compound	symmetry	system	theory	remark	result
hexagonal Sc3P2Bi	#194	-	LDA	-	near-Fermi-level density of states (DOS, window half-width ≈ 0.4 eV) 0.395 states/eV per atom
trigonal Sr3Fe2CoO9	#164	-	PBEsol	-	near-Fermi-level density of states (DOS, window half-width ≈ 0.4 eV) 0.318 states/eV per atom; spin polarization near E_F -52.83 %; maximum site-projected spin moment 2.518 μB
tetragonal Sr2Pd4CuSn3	#115	-	r²SCAN	-	near-Fermi-level density of states (DOS, window half-width ≈ 0.4 eV) 0.491 states/eV per atom
triclinic Zr2Ni2P3	#2	Pt_{Ni} center (site 1 of 2), 1 in 8	rVV10	-	near-Fermi-level density of states (DOS, window half-width ≈ 0.4 eV) 0.460 states/eV per atom
triclinic Ag3Sn4	#2	Zn_{Ag} center (10-fold site), 1 in 15	PBEsol	-	near-Fermi-level density of states (DOS, window half-width ≈ 0.4 eV) 0.377 states/eV per atom
orthorhombic Hf9BiSi5	#38	middle pair	HSE06	-	near-Fermi-level density of states (DOS, window half-width ≈ 0.4 eV) 0.441 states/eV per atom
orthorhombic TaWMo2Se8	#44	Ga_{Mo} center, 1 in 4	rVV10	doubtful: the cells may differ in a second way, such as a distortion that only some of them made, so their differences needn't come from the stated change	near-Fermi-level density of states (DOS, window half-width ≈ 0.4 eV) 0.517 states/eV per atom
hexagonal Ca3N	#193	-	r²SCAN	-	near-Fermi-level density of states (DOS, window half-width ≈ 0.4 eV) 0.484 states/eV per atom